Simulation summary

| Formula | Space group | Case | Functional | Remark | Result |
|---|---|---|---|---|---|
| ordered Hf0.5Zr0.5O2 | No. 7 | W_{Hf}-O_{i} complex, polar orthorhombic phase, Hf and Zr in alternate (001) planes, charge -2, spin 1, about C1 symmetry, nucleus: O with 3 Zr at 2.07 to 2.87 Å, 1 Hf at 2.08 Å and 2 O at 2.29 to 2.37 Å, part of the defect, 3.17 Å from the atom with the most spin | HSE06 | - | ¹⁷O isotropic hyperfine coupling constant 0.19 MHz; anisotropic part b of the ¹⁷O hyperfine interaction (A∥ = a_iso + 2b) -0.26 MHz; ¹⁷O CQ 1.79 MHz; electric field gradient asymmetry parameter 0.88; atomic spin population (Voronoi partitioning) 0.005 electrons; l = 1 component of the spin population in the atom's PAW sphere 0.001 electrons |
| HfO2 | Pca21 | Si on Hf's site next to a vacancy of O, charge -1, spin 1/2, on the O site with 3 Hf at a mean 2.10 Å, about C1 symmetry, nucleus: O with 3 Hf at 2.08 to 2.12 Å, 2.73 Å from the atom with the most spin | DD-PBE0 on HSE06 geometries | the electron may be partly the host's own | ¹⁷O isotropic hyperfine coupling constant -28.9 MHz; anisotropic part b of the ¹⁷O hyperfine interaction (A∥ = a_iso + 2b) -3.52 MHz; ¹⁷O CQ -1.48 MHz; atomic spin population (Voronoi partitioning) 0.035 electrons |
| baddeleyite (ZrO2) | - | Rh_{Zr} center, charge +2, spin 3/2, about C1 symmetry, nucleus: O with 1 Rh at 1.83 Å and 2 Zr at 2.29 to 2.56 Å, 1.83 Å from the atom with the most spin | DD-PBE0 on HSE06 geometries | a lower, rearranged state exists | ¹⁷O isotropic hyperfine coupling constant -14.3 MHz; anisotropic part b of the ¹⁷O hyperfine interaction (A∥ = a_iso + 2b) 15.0 MHz; ¹⁷O CQ -2.98 MHz; atomic spin population (Voronoi partitioning) 0.551 electrons |
| α-Al2O3 | No. 167 | Cr_{Al} center, charge -1, spin 2, about C1 symmetry, nucleus: O with 3 Al at 1.80 to 1.91 Å and 1 Cr at 2.02 Å, 2.02 Å from the atom with the most spin | HSE06 | - | ¹⁷O isotropic hyperfine coupling constant -4.39 MHz; anisotropic part b of the ¹⁷O hyperfine interaction (A∥ = a_iso + 2b) -0.46 MHz; ¹⁷O CQ 2.20 MHz; electric field gradient asymmetry parameter 0.86; atomic spin population (Voronoi partitioning) 0.062 electrons; l = 0 projected spin population in the atom's PAW sphere 0.002 electrons |